First-principles data

[r2SCAN] skutterudite UPt₄Ge₁₂: μ_U = 2.60 μB
[r2SCAN] Fe₂CoCuN in P4/mmm: μ_Fe = 2.55 μB, μ_Co = 1.55 μB, μ_Cu = 0.06 μB
[r²SCAN+U] Li₂Ni₃AsO₈ in R3̄: μ_Ni = 0.96 μB
[r²SCAN+U] YbFeO4 in I41/amd: μ_Yb = -0.94 μB, μ_Fe = 2.42 μB